Calculated properties

C6H8Li2O4 (P-1) by r2SCAN+rVV10 → calculated least direct gap slope with log volume -0.86 eV, hydrostatic bulk modulus 15.2 GPa
FrTi2Br7 (P2_1/m) by r2SCAN+U+rVV10 → formation energy -1.59 eV/atom
Ca2Au3In4Ge2 (Cmmm) by DFT-r2SCAN → states at the Fermi level per eV per atom of its element (Ca 3d) 0.32, states at the Fermi level per eV per atom of its element (Au 5d) 0.070, states at the Fermi level per eV per atom of its element (In 5s) 0.055, states at the Fermi level per eV per atom of its element (In 5p) 0.37, states at the Fermi level per eV per atom of its element (Ge 4s) 0.062, states at the Fermi level per eV per atom of its element (Ge 4p) 0.41
Sr2Ca3Pd2 (C2/m) by DFT-r2SCAN → elastic constant (C46) -1.7 GPa